Q: What does GGA-PBEsol give for a (100) film of Zr2Sn (about 8 Å thick)?
A: The electronic DOS in a window of about ±0.2 eV centered on the Fermi energy is 1.306 states/eV per atom.

Task: estimate the HSE06 hybrid DFT result for GaCu₂Y₂(010) (C2/c) (t_film = 10.8 Å).
Answer: electronic DOS in a window of about ±0.2 eV centered on the Fermi energy 0.566 states/eV per atom

Task: estimate the vdW-DF-C09 result for AlCuAg(010) (P2₁/m) (t_film = 8.8 Å) (remark: doubtful).
Answer: electronic DOS in a window of about ±0.2 eV centered on the Fermi energy 0.332 states/eV per atom

Q: What does GGA-PBEsol give for Co₇Ta₆ μ phase(101̄1) (t_film = 4.1 Å)?
A: The electronic DOS in a window of about ±0.2 eV centered on the Fermi energy is 1.269 states/eV per atom.

Q: What does optB88-vdW give for GaScMg(101̄0) (P6₃/mmc) (t_film = 8.2 Å)?
A: The electronic DOS in a window of about ±0.2 eV centered on the Fermi energy is 1.089 states/eV per atom.

Task: estimate the GGA-PBEsol result for Ga₂BaGe₂ (I4/mmm).
Answer: electronic DOS in a window of about ±0.2 eV centered on the Fermi energy 0.381 states/eV per atom, C11 56.20 GPa, C12 56.48 GPa, C13 43.25 GPa, C33 63.17 GPa and C44 9.40 GPa

Task: estimate the r2SCAN meta-GGA result for Fe₂Ge(001) (I4/mmm) (t_film = 11.6 Å).
Answer: electronic DOS in a window of about ±0.2 eV centered on the Fermi energy 0.706 states/eV per atom, spin polarization near the Fermi level -46.18 % and maximum atom-resolved spin moment 2.755 μ_B

Q: What does GGA-PBEsol give for RuZr₃O(110) (Cmcm) (t_film = 12.6 Å)?
A: The electronic DOS in a window of about ±0.2 eV centered on the Fermi energy is 0.786 states/eV per atom.

Q: What does HISS give for In₄Ag(100) (I4/m) (t_film = 6.9 Å) (remark: doubtful)?
A: The electronic DOS in a window of about ±0.2 eV centered on the Fermi energy is 0.391 states/eV per atom.

Task: estimate the HSE12s result for NbZrN(100) (P4/nmm) (t_film = 9.9 Å).
Answer: electronic DOS in a window of about ±0.2 eV centered on the Fermi energy 0.431 states/eV per atom

Q: What does HSEsol give for the (100) surface of Pd2Ni (I4/mmm) (4.1 Å film)?
A: The electronic DOS in a window of about ±0.2 eV centered on the Fermi energy is 0.346 states/eV per atom, the spin polarization near the Fermi level is -24.36 % and the maximum atom-resolved spin moment is 1.503 μ_B.

Q: What does SCAN+rVV10 give for a (101)-cut slab of ZnMo₂Ti₃ (~9 Å thick ({310} of the parent cubic lattice), outermost Ti replaced by Nb)?
A: The electronic DOS in a window of about ±0.2 eV centered on the Fermi energy is 1.026 states/eV per atom.

Task: estimate the GGA-PBEsol result for YCuSb2 (P4/nmm).
Answer: electronic DOS in a window of about ±0.2 eV centered on the Fermi energy 0.301 states/eV per atom

Q: What does r2SCAN meta-GGA give for Ag₃NiHf₂(110) (P4mm) (t_film = 9.7 Å)?
A: The electronic DOS in a window of about ±0.2 eV centered on the Fermi energy is 0.526 states/eV per atom, the spin polarization near the Fermi level is -0.15 % and the maximum atom-resolved spin moment is 0.182 μ_B.

Q: What does r2SCAN meta-GGA give for ordered In₀.₈Ga₀.₂Te₀.₆Se₀.₄(010) (R3m) (t_film = 6.3 Å)?
A: The electronic DOS in a window of about ±0.2 eV centered on the Fermi energy is 0.215 states/eV per atom.

Task: estimate the r2SCAN meta-GGA result for Cu₄Sc₃Si₂(101̄0) (P6̄2m) (t_film = 11.0 Å).
Answer: electronic DOS in a window of about ±0.2 eV centered on the Fermi energy 0.535 states/eV per atom